Simulation summary

Compound & Case & Functional & Remark & Result \\
\hline
HfBr$_4$(ads) on bare β-phase Mo$_2$N(001) & molecular adsorption, coverage 0.69 nm⁻² & r2SCAN+rVV10 & the surface is metastable, as it has a lower form & net Bader charge of the adsorbate -0.69 e; Φ(with adsorbate) − Φ(without adsorbate) 0.26 eV \\
Mo(CH3NCH2)(N(CH3)2)3 adsorbed on Mo(110) precovered with 14.3 Si per nm² & 1.75 nm² cell & rev-vdW-DF2 & an adsorbed state may be short-lived & net Bader charge of the adsorbate -1.25 e; change in surface work function after adsorption -1.17 eV; highest harmonic vibrational frequency of the adsorbate 3078 cm-1 \\
Ta(HF)(NH)F$_2$_ad on N-term. ε-TaN(10$\bar{1}$1) & - & rev-vdW-DF2 & some starts fell apart, so it may be short-lived & net Bader charge of the adsorbate -0.59 e; work function change upon adsorption at one adsorbate per 1.12 nm² -0.46 eV; highest harmonic vibrational frequency of the adsorbate 3613 cm-1 \\
Hf(NMe2)4 adsorbed on bare TiN(111), ending in Ti & molecular adsorption, coverage 0.68 nm⁻² & r2SCAN+rVV10 & the slab's magnetism is unchecked; the slab's magnetism is probably much exaggerated; at best metastable, as a reacted form is lower in r2SCAN+rVV10 & net Bader charge of the adsorbate -1.14 e; Φ(with adsorbate) − Φ(without adsorbate) -1.34 eV; absolute net spin population of the adsorbate from Hirshfeld analysis 0.77 μ_B \\
hexafluoroacetylacetone (enol) adsorbed on hydroxylated monoclinic ZrO2(-111), with 4.5 bridging OH per nm² & molecular adsorption, coverage 0.75 nm⁻² & r2SCAN+rVV10 & at best metastable, as a reacted form is lower in r2SCAN+rVV10; a bond of the surface opens & net Bader charge of the adsorbate -0.28 e; VL shift upon adsorption 0.49 eV \\
HfCp(NMe2)3 adsorbed on a free monolayer of WSe2 & molecular adsorption, coverage 0.66 nm⁻² & r2SCAN+rVV10 & - & net Bader charge of the adsorbate 0.00 e; VL shift upon adsorption -0.16 eV \\
CH2 adsorbed on Ru(10-11) & - & rev-vdW-DF2 & - & net Bader charge of the adsorbate -0.44 e; work function change upon adsorption at one adsorbate per 0.93 nm² -0.25 eV; highest harmonic vibrational frequency of the adsorbate 2969 cm-1 \\
Ni(CH$_3$N(CH$_3$)CH$_2$CHN(CH$_3$)CH$_3$)Cl$_2$ adsorbed on a (111)-oriented, silicon-terminated NiSi$_2$ substrate & - & rev-vdW-DF2 & some starts fell apart, so it may be short-lived & net Bader charge of the adsorbate -1.16 e; work function change upon adsorption at one adsorbate per 1.54 nm² -1.14 eV; highest harmonic vibrational frequency of the adsorbate 3094 cm-1 \\
MeOH adsorbed on amorphous InGaZnO4 with 6.9 OH per nm² & coverage 0.86 per nm², intact & r2SCAN+rVV10 & one small patch, and a learned potential made the glass; the surface is metastable, as it has a lower form; at best metastable, as a reacted form is lower in r2SCAN+rVV10 & net Bader charge of the adsorbate 0.02 e; VL shift upon adsorption -0.37 eV \\
InMe3 adsorbed on Si(100)-(2×1), with one F on each dimer atom & coverage 0.85 per nm², intact & r2SCAN+rVV10 & at best metastable, as a reacted form is lower in r2SCAN+rVV10 & net Bader charge of the adsorbate 0.08 e; VL shift upon adsorption -0.34 eV \\
1,5-cyclooctadiene adsorbed on hydroxylated α-Al2O3(0001), with 15.3 bridging OH per nm² & molecular adsorption, coverage 0.73 nm⁻² & r2SCAN+rVV10 & - & net Bader charge of the adsorbate 0.03 e; VL shift upon adsorption 0.35 eV \\
PF$_2$ adspecies on the Si termination of Mo$_5$Si$_3$(110) & - & rev-vdW-DF2 & - & net Bader charge of the adsorbate -0.41 e; work function change upon adsorption at one adsorbate per 1.01 nm² 0.27 eV; highest harmonic vibrational frequency of the adsorbate 789 cm-1 \\
AlMe3 adsorbed on a free monolayer of MoS2, with one top S in 16 missing & molecular adsorption, coverage 0.72 nm⁻² & r2SCAN+rVV10 & - & net Bader charge of the adsorbate 0.03 e; VL shift upon adsorption 0.23 eV \\
AlClI3 adsorbed on Al-terminated Al3Ta(110) & - & rev-vdW-DF2 & a bond is so stretched that an adsorbate may be little more than its pieces & net Bader charge of the adsorbate -1.57 e; work function change upon adsorption at one adsorbate per 1.4 nm² 0.81 eV; highest harmonic vibrational frequency of the adsorbate 434 cm-1 \\
Ru(ads) as an atomic adsorbate on Al-terminated RuAl(100) & - & rev-vdW-DF2 & - & net Bader charge of the adsorbate -1.99 e; work function change upon adsorption at one adsorbate per 1.07 nm² 0.20 eV; highest harmonic vibrational frequency of the adsorbate 190 cm-1 \\
Co(Me-amd) adsorbed on Co(0001) & Me-amd: N,N'-dimethylacetamidinate & rev-vdW-DF2 & - & net Bader charge of the adsorbate -0.23 e; work function change upon adsorption at one adsorbate per 0.85 nm² -1.75 eV; highest harmonic vibrational frequency of the adsorbate 3078 cm-1 \\
Ta(NMe2)5 adsorbed on α-cristobalite SiO2(101) with 4.9 Si-CH3 per nm² & molecular adsorption, coverage 0.61 nm⁻² & r2SCAN+rVV10 & - & net Bader charge of the adsorbate 0.00 e; VL shift upon adsorption 0.08 eV \\
adsorbed CH$_3$C on Si-terminated C54-TiSi$_2$(111) & - & rev-vdW-DF2 & - & net Bader charge of the adsorbate -1.72 e; work function change upon adsorption at one adsorbate per 1.36 nm² -0.14 eV; highest harmonic vibrational frequency of the adsorbate 2965 cm-1 \\
atomic Cl adsorbed on Si0.5Ge0.5(100)-(2×1), with one Cl on each dimer atom & coverage 0.82 per nm² & r2SCAN+rVV10 & distant slab atoms move, so it may depend on the cell's size; one random arrangement of the alloy; a bond of the surface opens & net Bader charge of the adsorbate -0.74 e; VL shift upon adsorption -0.05 eV; absolute net spin population of the adsorbate from Hirshfeld analysis 0.09 μ_B \\
GaCl$_3$ on bare C-type (bixbyite) In$_2$O$_3$(111) & molecular adsorption, coverage 0.56 nm⁻² & r2SCAN+rVV10 & - & net Bader charge of the adsorbate -0.11 e; VL shift upon adsorption 0.60 eV \\
SiF adsorbed on Si-terminated Mo3Si(110) & - & rev-vdW-DF2 & - & net Bader charge of the adsorbate -0.19 e; work function change upon adsorption at one adsorbate per 1.35 nm² 0.27 eV; highest harmonic vibrational frequency of the adsorbate 851 cm-1 \\
tBuCOOH adsorbed on bare monoclinic WO3(001) & molecular adsorption, coverage 0.92 nm⁻² & r2SCAN+rVV10 & - & net Bader charge of the adsorbate 0.07 e; VL shift upon adsorption -0.82 eV \\
MoCl$_5$ on the Si-terminated tetragonal MoSi$_2$(112) surface at an initial H coverage of 7.3 atoms/nm² & lateral cell area: 1.24 nm² & rev-vdW-DF2 & the layer rearranges into a higher form than its reference, and a lower one may exist; it may split as it lands & net Bader charge of the adsorbate -1.41 e; change in surface work function after adsorption 0.78 eV; highest harmonic vibrational frequency of the adsorbate 353 cm-1 \\
atomic S adsorbed on β-Si3N4(0001) with 6.0 NH2 and 6.0 NH per nm² & coverage 0.67 per nm² & r2SCAN+rVV10 & at best metastable, as a reacted form is lower in r2SCAN+rVV10 & net Bader charge of the adsorbate -0.31 e; VL shift upon adsorption 0.89 eV; absolute net spin population of the adsorbate from Hirshfeld analysis 0.00 μ_B \\
Hf(HCl)NCl$_3$ on Hf/N-terminated HfN(100) & - & rev-vdW-DF2 & the program warned about an electronic state & net Bader charge of the adsorbate -1.45 e; work function change upon adsorption at one adsorbate per 1.03 nm² 0.74 eV; highest harmonic vibrational frequency of the adsorbate 2609 cm-1 \\
surface-bound SiBr$_2$N(CH$_3$)$_2$ on silicon-terminated tetragonal WSi$_2$(112) & - & rev-vdW-DF2 & - & net Bader charge of the adsorbate -0.50 e; work function change upon adsorption at one adsorbate per 1.24 nm² -0.50 eV; highest harmonic vibrational frequency of the adsorbate 3049 cm-1 \\
Ir(cyclo[CCHCHCHCH])(C2H4)2 adsorbed on Al/Ir-terminated IrAl(110) & - & rev-vdW-DF2 & - & net Bader charge of the adsorbate -1.54 e; work function change upon adsorption at one adsorbate per 1.79 nm² -0.74 eV; highest harmonic vibrational frequency of the adsorbate 3130 cm-1 \\
SiHF on Ir(211) & - & rev-vdW-DF2 & some starts fell apart, so it may be short-lived & net Bader charge of the adsorbate 0.66 e; work function change upon adsorption at one adsorbate per 1.09 nm² 0.29 eV; highest harmonic vibrational frequency of the adsorbate 2108 cm-1 \\
CH$_2$C(CH)O on Pt(111) & - & rev-vdW-DF2 & - & net Bader charge of the adsorbate -0.12 e; work function change upon adsorption at one adsorbate per 1.29 nm² 0.17 eV; highest harmonic vibrational frequency of the adsorbate 3004 cm-1 \\
WF6 adsorbed on hydroxylated monoclinic HfO2(-111), with 2.3 terminal OH and 2.3 bridging OH per nm² & coverage 0.76 per nm², intact & r2SCAN+rVV10 & - & net Bader charge of the adsorbate -0.52 e; VL shift upon adsorption 0.53 eV \\
MoOCl$_4$ precursor or gas species adsorbed on hydroxylated anatase TiO$_2$(001), terminal OH site density 4.7/nm² & molecular adsorption, coverage 0.78 nm⁻² & r2SCAN+rVV10 & the real surface's reconstruction is left out & net Bader charge of the adsorbate -0.03 e; VL shift upon adsorption 0.32 eV \\
Zn(hfac) adsorbed on Cu(111) & hfac: hexafluoroacetylacetonate & rev-vdW-DF2 & - & net Bader charge of the adsorbate 0.03 e; work function change upon adsorption at one adsorbate per 1.41 nm² 0.12 eV; highest harmonic vibrational frequency of the adsorbate 3162 cm-1 \\